Mn migration by the interstitial mechanism in HfZrO4 in Pc (ordered ferroelectric, charge +3, unpaired electrons: 4) was studied in r2SCAN, where its migration barrier Em in the [1 0 0] direction equals 2.31 eV, its upper-bound estimate of the (0 1 0) in-plane migration energy barrier equals 2.55 eV and its upper bound to the energy barrier for migration in three dimensions equals 3.08 eV.

Migration of the Mg_Y–V_Y pair in bixbyite yttrium oxide (net charge -4) was studied in HSE06 (remark: The guest and the vacancy have formal charges of one sign, so they may repel, and be kept together only by the definition), where its migration energy (Em) for three-dimensional transport equals 2.41 eV and its highest transition-state energy among solute hops equals 1.58 eV.